Calculated properties

Within ωB97M-V//ωB97X-D3(BJ), the vapor-phase elimination of atomic F from CHF$_{2}$CF$_{2}$ to give C$_{2}$HF$_{3}$ (parent molecule: 1,1,2,2-tetrafluoroethyl radical) (remark: not checked against measurements) is found to have an energy required to break the bond at T = 0 K of 2.53 eV.
Within RPBE+D4, Cl at the coincidence interface of Cu(111) with two sheets of graphene (one solute atom per 0.66 nm², matched at 12:13 surface cells, rotated by 16.1°, graphene strained by -1.5% and -1.5%) (remark: the same calculation in r2SCAN missed its lab check; an idealized interface, with no sites tried inside the graphene) is found to have a Rice-Wang change in work of separation per solute atom, solute on the Cu fracture surface (negative if embrittling) of -1.57 eV.
the vaporization of solid Co$_{2}$(CO)$_{8}$ to Co$_{2}$(CO)$_{8}$(g) (molecular solid, space group: P21/m, formula units per primitive cell: 4) was studied in rev-vdW-DF2 (remark: this method missed its lab check on differences between like compounds; this functional's sublimation energies depend on the pseudopotentials), where its static sublimation energy without vibrational contributions equals 86.0 kJ/mol, its sublimation enthalpy ΔH$_{sub}$ at 298 K equals 81.1 kJ/mol, its energy required to separate the crystal into isolated molecules frozen at their crystal geometry equals 89.4 kJ/mol and its conformational energy change from the in-crystal to the relaxed gas-phase geometry equals -3.3 kJ/mol.
Mg_Ga with added H near the a-Al$_{2}$O$_{3}$/a-InGaZnO$_{4}$ interface (at a depth of 2.3 Å in amorphous InGaZnO$_{4}$ from interface 1) was studied in TASK (remark: one site in one model; one charge is only metastable; includes a wider rearrangement of the stack; the same calculation in HSE06 missed its lab check), where its (+2/0) charge transition level above the VBM of amorphous InGaZnO$_{4}$ equals -0.06 eV and its (+1/0) charge transition level above the VBM of amorphous InGaZnO$_{4}$ equals -0.74 eV.